Computed values

Q: What does r²SCAN+rVV10 give for a (001)-oriented Cs$_{2}$ZnBr$_{4}$ surface (Pnma, no. 62) (outermost layer Cs, subsurface 2 Br, from the bulk band edges)?
A: The CBM depth below vacuum is 1.69 eV.

Task: estimate the DFT-r2SCAN result for a (011)-oriented orthorhombic BaGeO$_{3}$ surface (outermost layer BaO, subsurface O, from the bulk band edges).
Answer: CBM depth below vacuum 1.14 eV

Q: What does DFT-r2SCAN give for a (101)-oriented Al$_{2}$SiO$_{5}$ surface (Pnnm, no. 58) (outermost layer O, subsurface O and AlSi, from the bulk band edges)?
A: The CBM depth below vacuum is 2.38 eV.

Task: estimate the DFT-r2SCAN result for the (001) surface of Nd2US5 (Pnma) (ending in S over 3 S, from the bulk band edges) (remark: 4f levels left out).
Answer: CBM depth below vacuum 4.90 eV

Task: estimate the DFT-HSE06 result for a (110)-oriented Ba$_{4}$GeSiS$_{8}$ surface (Pmc2$_{1}$, no. 26) (outermost layer 2 S (out of Ba$_{2}$GeSiS$_{4}$), subsurface Ba$_{2}$GeSiS$_{2}$ (out of Ba$_{2}$GeSiS$_{4}$) and 3 S, from the bulk band edges).
Answer: CBM depth below vacuum 3.54 eV

Q: What does DFT-r2SCAN give for the (132) surface of MgZn2O3 (Imm2) (ending in MgZn2O3 over MgZn2O3, from the bulk band edges)?
A: The CBM depth below vacuum is 3.98 eV.

Q: What does DFT-HSE06 give for the (101) facet of Zn$_{2}$MoO$_{4}$(TeO$_{3}$) (P2$_{1}$, no. 4) (outermost layer Zn, subsurface O, from the bulk band edges)?
A: The CBM depth below vacuum is 3.15 eV.

Task: estimate the r²SCAN+rVV10 result for a (11$\bar{1}$)-oriented K$_{6}$Si$_{2}$OS$_{6}$ surface (P2$_{1}$/c, no. 14) (outermost layer half a layer of K, subsurface K, half a layer of K and S, from the bulk band edges).
Answer: CBM depth below vacuum 0.00 eV